Computed values

C<sub>14</sub>H<sub>11</sub>NO in P2<sub>1</sub>, #4 / r2SCAN+rVV10 / shortest H–O bond length: 1.00 Å / shortest C–H bond length: 1.08 Å / shortest C–N bond length: 1.27 Å / shortest C–O bond length: 1.33 Å / nearest-neighbour spacing d(C–C): 1.37 Å
TaGa2 in Cmcm / r2SCAN meta-GGA / nearest-neighbour spacing d(Ga–Ga): 2.63 Å / shortest Ta–Ga bond length: 2.68 Å
Ni2 Sc1 Zr1 in Amm2, #38 / r2SCAN meta-GGA / nearest-neighbour spacing d(Ni–Ni): 2.58 Å / shortest Sc–Ni bond length: 2.65 Å / shortest Zr–Ni bond length: 2.65 Å
Cu2AlS3 in Cc / r2SCAN meta-GGA / shortest Al–S bond length: 2.25 Å / shortest Cu–S bond length: 2.25 Å